[rev-vdW-DF2] NH3/MoSi2(110) (tetragonal phase, Mo/Si-terminated) (remark: this method missed its lab check): ΔE_ads (negative for stable adsorption) = -1.20 eV
[ωB97M-V//ωB97X-D3(BJ)] gaseous RhF(OH)⁻, anion of: fluoro(hydroxo)rhodium: spin multiplicity of the ground state = 3
[LDA on r2SCAN+rVV10 geometries] unsupported 6-cation-layer HfO2 (001) slab cleaved from the monoclinic P21/c phase, 2×1 cell, bare, doped with 2 Al for Hf and 1 O vacancy per 53 Å² cell, dopants in the middle layers (remark: not checked against measurements): dissolution energy of α-Al₂O₃ in the host, with monoclinic HfO2 expelled = 1.513 eV per Al, absolute change on doping in the vacuum-level difference between the two faces = 0.20 eV
[r2SCAN+rVV10] SiMe3(NMe2) adsorbed on fluorinated β-Ga2O3(010), with 2.9 terminal F and 8.7 bridging F per nm², 0.73 intact molecules per nm² (remark: the surface is metastable, as it has a lower form): energy cost of deforming the surface to its adsorbed geometry = 1.03 eV, E_def(adsorbate) = 0.61 eV, interaction energy (E_int) of the distorted fragments, adsorbate and surface = -3.49 eV, nonlocal correlation contribution to the adsorption energy (dispersion) = -0.53 eV
[ωB97X-D3(BJ)] gaseous BCl2⁺, singlet, cation of: boron dichloride: central atom–ligand distance d(B–Cl) = 1.611 angstrom, Cl–B–Cl interatomic angle = 180 °
[HSE06 ΔSCF on r2SCAN+rVV10 geometries] H-terminated Si0.5Ge0.5(100)-(2×1) (one H per dimer atom), surface Si atom (bonded to H, Si and Ge, and to C of the adsorbate; 0.1 Å above the adsorbate-free surface's top heavy atom) beside reacted AlMe3 (split into C2H6Al (on Ge) and CH3 (on Si)), areal coverage of 0.82 per square nanometer (remark: its lab check passed, but had no case like this; one random arrangement of the alloy; other products may be lower): BE(Si 2p3/2) relative to E_vac of the surface prior to adsorption (single-line experimental calibration) = 104.71 eV, Si 2p3/2 binding energy shift relative to the substrate peak = 0.71 eV
[r2SCAN] amorphous InGaZnO4 of low density (4.75 g/cm³), H atom (of a hydroxyl; nearest O at 0.993 and 1.84 Å; its O has Zn at 2.01 Å (which has 4 O), Ga at 2.15 Å (5 O), In at 2.30 Å (5 O)) at interstitial H (charge +1; as a hydroxyl; nearest metals Zn at 2.5 Å, Ga at 2.6 Å, Zn at 2.6 Å, In at 2.6 Å and In at 2.8 Å) (remark: such values missed their lab check, which had only other elements; a learned potential made the glass): C_Q(²H) = 0.215 MHz, ηQ = 0.02
[r2SCAN+rVV10 in VASP] EtI adsorbed on TiN(111), with a full layer of NH in the places of the next N, 1.08 intact molecules per nm² (remark: not checked against measurements; an idealized termination): binding energy to the surface (negative if bound) = -0.44 eV